First-principles data

rev-vdW-DF2 predicts that a parallel bilayer of Bi2Te3 in AbCaB BcAbC stacking (stacking notation starts at the bottom, capitals mark anions) (remark: not checked against measurements; sensitive to the choice of valence shells) has an energy relative to AbCaB CaBcA stacking of 166.86 meV per unit cell and a perpendicular distance between facing atomic planes of neighbouring layers of 3.852 Å.